Q: What does DFT-r2SCAN give for InAl3P3As [P3m1] (on the lattice of InGa3P3As)?
A: The lowest zone-center optical phonon frequency (negative if imaginary) is 58.13 cm^-1.

Task: estimate the DFT-r2SCAN result for RbMgH2F [P4/mmm, #123].
Answer: lowest zone-center optical phonon frequency (negative if imaginary) 165.0 cm^-1

Q: What does DFT-PBEsol give for TaCo3 [I4/mmm]?
A: The lowest zone-center optical phonon frequency (negative if imaginary) is 175.2 cm^-1.

Task: estimate the DFT-r2SCAN result for Y2B [R-3m, #166].
Answer: lowest zone-center optical phonon frequency (negative if imaginary) 116.6 cm^-1

Q: What does PBEsol+D3(BJ) give for Ca4Bi2O [I4/mmm] (+4.5% shear strain between [100] and [001])?
A: The lowest zone-center optical phonon frequency (negative if imaginary) is 61.45 cm^-1.

Task: estimate the DFT-PBEsol result for KO [C2/m, #12].
Answer: lowest zone-center optical phonon frequency (negative if imaginary) 59.70 cm^-1, average high-frequency dielectric constant 2.612 and n∞ (orientational average) 1.616

Q: What does DFT-HSE06 give for MoSi2-type Ti2Pd?
A: The lowest zone-center optical phonon frequency (negative if imaginary) is 150.3 cm^-1.

Q: What does SOGGA11 give for Rh2ZnAl [Fm-3m] (-1% uniaxial strain along [001])?
A: The lowest zone-center optical phonon frequency (negative if imaginary) is 178.3 cm^-1.